Calculated properties

Q: What does LAK give for CoGeMg [P4/nmm]?
A: The N(E) within ~0.4 eV of E_F is 0.450 states/eV per atom.

Q: What does r2SCAN+SOC give for Ni2Sn3 [P6_3/mmc]?
A: The N(E) within ~0.4 eV of E_F is 0.324 states/eV per atom.

Task: estimate the DFT (r2SCAN) result for tungsten substituting for antimony (W_Sb) in Cu3S4Sb [P-43m] (on 1 of 4 sublattice sites).
Answer: N(E) within ~0.4 eV of E_F 0.245 states/eV per atom

Q: What does r2SCAN+D3(BJ)-ATM give for rhenium substituting for niobium (Re_Nb) (12-fold site) in Nb5Te4 [I4/m] (on 1 of 25 sublattice sites)?
A: The N(E) within ~0.4 eV of E_F is 0.491 states/eV per atom.

Task: estimate the HSE12s result for the neutral oxygen vacancy (V_O) in GaO6Sr2Ti [Fm-3m] (cell size N_atoms = 30) (remark: doubtful: the average over energy may be far from the value at the Fermi level itself, and can even change the other way).
Answer: N(E) within ~0.4 eV of E_F 0.281 states/eV per atom

Task: estimate the DFT-PBEsol result for iodine substituting for tellurium (I_Te) (site 1 of 2) in BiIn4Te3 [I4/mmm] (on 1 of 12 sublattice sites).
Answer: N(E) within ~0.4 eV of E_F 0.382 states/eV per atom

Task: estimate the DFT (r2SCAN) result for cobalt substituting for nickel (Co_Ni) in Al9Cu4Ni2 [P-3m1] (on 1 of 6 sublattice sites).
Answer: N(E) within ~0.4 eV of E_F 0.206 states/eV per atom

Task: estimate the DFT-PBEsol result for iridium substituting for magnesium (Ir_Mg) in güggenite (Cu2MgO3) (on 1 of 8 sublattice sites) (remark: doubtful).
Answer: N(E) within ~0.4 eV of E_F 0.380 states/eV per atom and total spin magnetic moment of the cell 0.088 μ_B

Task: estimate the hybrid DFT (HSE06) result for bismuth substituting for arsenic (Bi_As) in ordered ScAs0.5Sb0.5 [P4/mmm] (on 1 of 8 sublattice sites).
Answer: N(E) within ~0.4 eV of E_F 0.106 states/eV per atom

Q: What does hybrid DFT (HSE06) give for MoTa3 [P4/nmm]?
A: The N(E) within ~0.4 eV of E_F is 0.921 states/eV per atom.

Task: estimate the DFT (r2SCAN) result for Sr3SbO6 [R-3].
Answer: N(E) within ~0.4 eV of E_F 0.839 states/eV per atom

Q: What does TM give for neutral antisite gallium on the arsenic sublattice (Ga_As) (next to 4 Ga) in Al4As3Ga4N5 [Cm] (cell size N_atoms = 32)?
A: The N(E) within ~0.4 eV of E_F is 0.105 states/eV per atom.

Q: What does optB86b-vdW give for AlMn [Pm-3m]?
A: The N(E) within ~0.4 eV of E_F is 1.171 states/eV per atom and the spin polarization near the Fermi level is -56.45 %.

Q: What does DFT (r2SCAN) give for neutral interstitial sulfur (S_i) in BS5Y6 [C2/m] (cell size N_atoms = 36)?
A: The N(E) within ~0.4 eV of E_F is 0.319 states/eV per atom.

Task: estimate the HSE12s result for Hf substituting for Ti in Ti4Cu3O12 [Im-3] (1 in 8).
Answer: N(E) within ~0.4 eV of E_F 0.279 states/eV per atom

Task: estimate the r2SCAN+rVV10 result for Y2Ni4CuAs3 [P-4m2].
Answer: N(E) within ~0.4 eV of E_F 0.536 states/eV per atom